Computed values

HfReS3Se [P3m1] by r2SCAN+rVV10 → average DOS within approximately ±0.2 eV of the Fermi level 0.439 states/eV per atom
NbW2S6, sheet by DFT-LDA → average DOS within approximately ±0.2 eV of the Fermi level 0.351 states/eV per atom
Ag$_2$MnSi [Fm$\bar{3}$m] by GGA-PBE → average DOS within approximately ±0.2 eV of the Fermi level 0.330 states/eV per atom, ⟨v$_F$⟩ 6.660 10⁵ m/s, spin polarization near the Fermi level -26.22 %, largest atomic spin magnetic moment 3.779 μ_B
CuS [P6$_3$mc] by r²SCAN → average DOS within approximately ±0.2 eV of the Fermi level 0.758 states/eV per atom, ⟨v$_F$⟩ 4.383 10⁵ m/s
HfV [P$\bar{6}$m2] by PW91 → average DOS within approximately ±0.2 eV of the Fermi level 1.322 states/eV per atom, ⟨v$_F$⟩ 2.409 10⁵ m/s, spin polarization near the Fermi level 53.66 %, largest atomic spin magnetic moment 1.157 μ_B
MgCu$_2$VO$_4$ [P$\bar{6}$m2], -1.5% biaxial (0001) strain at constant perpendicular cell length by GGA-PBE (remark: doubtful) → average DOS within approximately ±0.2 eV of the Fermi level 0.195 states/eV per atom, half-trace of the in-plane stress tensor (compression negative) -5.393 GPa
ReSTe, sheet, on the lattice of NbSTe by GGA-PBE → average DOS within approximately ±0.2 eV of the Fermi level 0.878 states/eV per atom, spin polarization near the Fermi level 8.35 %
V$_3$Te$_2$Se [P$\bar{6}$m2] by WC → average DOS within approximately ±0.2 eV of the Fermi level 0.885 states/eV per atom, spin polarization near the Fermi level 51.38 %, largest atomic spin magnetic moment 1.800 μ_B
Al [Fm$\bar{3}$m], +2% biaxial (001) strain at constant perpendicular cell length by GGA-PBEsol → average DOS within approximately ±0.2 eV of the Fermi level 0.396 states/eV per atom, ⟨v$_F$⟩ 14.99 10⁵ m/s, half-trace of the in-plane stress tensor (compression negative) 3.578 GPa
AgC6 [P6/mmm] by r²SCAN → average DOS within approximately ±0.2 eV of the Fermi level 0.119 states/eV per atom
TaMoS4 [P-6m2], +2% biaxial strain in the (0001) plane, other dimensions held by DFT-LDA → average DOS within approximately ±0.2 eV of the Fermi level 0.406 states/eV per atom
TiRu [Pm$\bar{3}$m], in the unit cell of HfRu by AM05 → average DOS within approximately ±0.2 eV of the Fermi level 0.267 states/eV per atom, ⟨v$_F$⟩ 6.170 10⁵ m/s, arithmetic mean of the Voigt and Reuss shear moduli 73.54 GPa, VRH-averaged elastic modulus E 181.0 GPa, elastic stiffness coefficient c$_{11}$ 266.3 GPa, elastic stiffness coefficient c$_{12}$ 35.04 GPa